Within vdW-DF-cx, PdAu (space group R-3m) (under biaxial strain of +1% in the (0001) plane) is found to have a density of states within about 0.2 eV of the Fermi level of 0.616 states/eV per atom, a mean Fermi velocity of 5.159 10⁵ m/s, an energy relative to the unstrained cell of 2.599 meV/atom and a mean in-plane stress, positive in tension of 2.554 GPa.
AlTiO3 (space group P3m1) (at p = 4.5 GPa) was studied in DFT (PBEsol), where its density of states within about 0.2 eV of the Fermi level equals 0.219 states/eV per atom, its spin polarisation near the Fermi level equals 82.65 % and its largest spin moment on one atom equals 0.809 μB.
InAl2 (space group I4/mmm) (at p = 8 GPa) was studied in DFT (PBE), where its density of states within about 0.2 eV of the Fermi level equals 0.407 states/eV per atom.
Within DFT (r2SCAN), TaGe2 (space group I4/mmm) (uniaxial strain ε = +3% along [100]) is found to have a density of states within about 0.2 eV of the Fermi level of 0.258 states/eV per atom, a mean Fermi velocity of 8.419 10⁵ m/s, an energy relative to the unstrained cell of 9.504 meV/atom and a uniaxial stress, positive in tension of 5.798 GPa.
lonsdaleite-type Sn was studied in DFT (r2SCAN) (remark: doubtful), where its density of states within about 0.2 eV of the Fermi level equals 0.024 states/eV per atom.
Within DFT (LDA), TiTaCo6 (space group P4/mmm) (+3.6% strain along [100], no Poisson relaxation) is found to have a density of states within about 0.2 eV of the Fermi level of 1.169 states/eV per atom, an energy relative to the unstrained cell of 15.98 meV/atom and a uniaxial stress, positive in tension of 12.88 GPa.
Within DFT (PBEsol), a two-dimensional (2D) nanosheet of ZrMoSe4 (uniaxially strained in-plane by +1%, normal to a shortest lattice vector) (remark: doubtful: the cell may not be fully relaxed) is found to have a density of states within about 0.2 eV of the Fermi level of 0.570 states/eV per atom, an energy relative to the unstrained cell of 0.770 meV/atom and a uniaxial stress, positive in tension of 0.712 N/m.
Ta2VC3 (space group I4/mmm) was studied in optB88-vdW, where its density of states within about 0.2 eV of the Fermi level equals 0.420 states/eV per atom.
Within DFT (LDA), CoNiSi4 (space group P4/mmm) (+2% biaxial strain in the (001) plane) is found to have a density of states within about 0.2 eV of the Fermi level of 0.178 states/eV per atom.
Within DFT (PBEsol), TiNbMo4 (space group P2/m) is found to have a density of states within about 0.2 eV of the Fermi level of 0.760 states/eV per atom.
Within DFT (PBEsol), SrZn2 (space group Fd-3m) is found to have a density of states within about 0.2 eV of the Fermi level of 0.700 states/eV per atom.
In2GaTe2Se (space group Immm) was studied in PBEsol+D3(BJ), where its density of states within about 0.2 eV of the Fermi level equals 0.369 states/eV per atom.
1T-TiSe2 (space group P-3m1) was studied in MS2, where its density of states within about 0.2 eV of the Fermi level equals 0.244 states/eV per atom and its mean Fermi velocity equals 4.013 10⁵ m/s.
Within DFT (PBEsol), In6Sn (space group C2/m) (+1.5% equibiaxial strain in (001), other strain components zero) (remark: doubtful: the k-mesh, or the interpolation on it, may be too coarse) is found to have a density of states within about 0.2 eV of the Fermi level of 0.446 states/eV per atom.
ZrMoTe4 (space group P-6m2) was studied in DFT (PBE), where its density of states within about 0.2 eV of the Fermi level equals 0.338 states/eV per atom.
Zr4C3N (space group R-3m) was studied in DFT (PBE), where its density of states within about 0.2 eV of the Fermi level equals 0.167 states/eV per atom.
Within DFT (PBE), Na3ScAs2 (space group Cmmm) (remark: doubtful) is found to have a density of states within about 0.2 eV of the Fermi level of 0.335 states/eV per atom.
Ta2NbW2C5 (space group R-3m) (at 5 GPa) was studied in RPBE, where its density of states within about 0.2 eV of the Fermi level equals 0.317 states/eV per atom.
Within PBE+rVV10L, MnNiP (space group P-62m) (under biaxial strain of +1.6% in the (0001) plane) is found to have a density of states within about 0.2 eV of the Fermi level of 0.717 states/eV per atom, a spin polarisation near the Fermi level of -58.91 % and a largest spin moment on one atom of 2.451 μB.
HfMoS4 (space group Cm) was studied in PBE+D3(BJ), where its density of states within about 0.2 eV of the Fermi level equals 0.516 states/eV per atom.
Within DFT (r2SCAN), Hf3TiN4 (space group Pm-3m) is found to have a density of states within about 0.2 eV of the Fermi level of 0.356 states/eV per atom.
Within DFT (PBE), PtS2 (space group Pnnm) is found to have a density of states within about 0.2 eV of the Fermi level of 0.430 states/eV per atom.
Within DFT (LDA), Al3NiN (space group Pm-3m) is found to have a density of states within about 0.2 eV of the Fermi level of 0.264 states/eV per atom.
CuInF4 (space group R-3m) was studied in vdW-DF-cx (remark: doubtful), where its density of states within about 0.2 eV of the Fermi level equals 0.405 states/eV per atom and its spin polarisation near the Fermi level equals -67.35 %.
ScTiN2 (space group P4/mmm) (at p = 10 GPa) was studied in DFT (PBEsol), where its density of states within about 0.2 eV of the Fermi level equals 0.273 states/eV per atom and its mean Fermi velocity equals 6.885 10⁵ m/s.
A two-dimensional (2D) nanosheet of HfSnS2Se2 (in-plane strain: +0.8%, biaxial) was studied in PW91, where its density of states within about 0.2 eV of the Fermi level equals 0.117 states/eV per atom.
Ge2SiC3 (space group Cm) was studied in PW91, where its density of states within about 0.2 eV of the Fermi level equals 0.213 states/eV per atom.
FeCoNiPt (space group P4/mmm) (on the lattice of FePdNiPt) was studied in WC, where its density of states within about 0.2 eV of the Fermi level equals 0.875 states/eV per atom, its spin polarisation near the Fermi level equals -61.13 % and its largest spin moment on one atom equals 2.960 μB.
Within DFT (PBE), WMoCSi (space group P3m1) (under biaxial strain of -1% in the (0001) plane) is found to have a density of states within about 0.2 eV of the Fermi level of 0.365 states/eV per atom, a mean Fermi velocity of 4.265 10⁵ m/s, an energy relative to the unstrained cell of 3.995 meV/atom and a mean in-plane stress, positive in tension of -5.021 GPa.
Within rev-vdW-DF2, CdSe (space group Cmcm) (remark: doubtful) is found to have a density of states within about 0.2 eV of the Fermi level of 0.059 states/eV per atom.
CoIrSi4 (space group P4/mmm) was studied in DFT (PBE), where its density of states within about 0.2 eV of the Fermi level equals 0.352 states/eV per atom.
Within DFT (r2SCAN), LiMoN2 (space group R-3m) is found to have a density of states within about 0.2 eV of the Fermi level of 0.510 states/eV per atom and a mean Fermi velocity of 3.709 10⁵ m/s.